Si-site W at the Σ11 symmetric tilt grain boundary with (113) boundary plane and [1-10] tilt axis in fluorite CoSi2, most stable site, one solute atom per 0.94 nm²
functional: DFT (r2SCAN)
shortest W-Co distance from the solute: 2.33 Å
shortest W-Si distance from the solute: 2.58 Å
Bader partial charge of the W impurity atom: 0.82 e
Voronoi volume VV of solute W: 14.2 Å^3